Computed values

With rigid-ion Morse (force field), we obtain for titanium orthosilicate (F-43m, #216) a mean atomic volume of 20.0 Å³ per atom.